r2SCAN+rVV10 gives As1 Ru1 Se1(001) (space group #4) (8.5 Å thick) a specific surface energy of 1.26 J m-2.
DFT-HSE06 gives the (010) surface of Au4GeBi2 (space group P21/m) (9.2 Å film) (remark: doubtful: it includes the strain energy of another functional's geometry) a specific surface energy of 0.56 J m-2.
DFT-PBEsol predicts that Cd1 Cs1 F5 K2(100) (space group #71) (8.7 Å thick) has a specific surface energy of 0.27 J m-2.
DFT-HSE06 gives Cu1 Ga1 Zn3(010) (space group #63) (23.0 Å thick) (remark: doubtful: it includes the strain energy of another functional's geometry) a specific surface energy of 0.98 J m-2.
HSE03+SOC gives Pt1 Ta1 Zn2(110) (space group #99) (4.0 Å thick) (remark: doubtful: it includes the strain energy of another functional's geometry) a specific surface energy of 1.74 J m-2.
DFT (LDA) predicts that Cr3 Pd2(110) (space group #139) (5.9 Å thick) (remark: doubtful: it includes the strain energy of another functional's geometry) has a specific surface energy of 3.28 J m-2.
LAK gives Ag1 Sb1 Sn1(110) (space group #216) (9.5 Å thick) (remark: doubtful: it includes the strain energy of another functional's geometry) a specific surface energy of 0.31 J m-2.
DFT-HSE06 predicts that Au2 In3 Pt1 Y3(10-10) (space group #189) (6.6 Å thick) (remark: doubtful: it includes the strain energy of another functional's geometry) has a specific surface energy of 1.41 J m-2.
HISS+SOC gives ordered Pb2CdS1.5Se1.5(010) (space group #12) (12.4 Å thick) (remark: doubtful: it includes the strain energy of another functional's geometry) a specific surface energy of 0.23 J m-2.
MACE-MPA-0 (machine-learned potential) predicts that Fe1 La1 Si2(100) (space group #63) (4.1 Å thick) has a specific surface energy of 1.42 J m-2.
DFT-PBEsol predicts that Rh3 Sn1(111) (space group #221) (6.8 Å thick) has a specific surface energy of 1.57 J m-2.
DFT-PBEsol predicts that La2 Pd1 Ru1(110) (space group #225) (12.6 Å thick) has a specific surface energy of 0.89 J m-2.
r2SCAN+SOC predicts that the (110) surface of HfTiAg2 (space group P4mm) (9.4 Å film) (remark: doubtful: it includes the strain energy of another functional's geometry) has a specific surface energy of 1.73 J m-2.
DFT-r2SCAN gives As1 Cu1 Mg1(10-10) (space group #186) (7.1 Å thick) a specific surface energy of 1.10 J m-2.
PET-MAD-S 1.6 (machine-learned potential) predicts that yttrium selenide fluoride(11-20) (space group #194) (3.9 Å thick) has a specific surface energy of 0.38 J m-2.
MS1 predicts that orthorhombic calcium zirconium oxide(001) (space group #62) (5.6 Å thick) (remark: doubtful: it includes the strain energy of another functional's geometry) has a specific surface energy of 1.07 J m-2.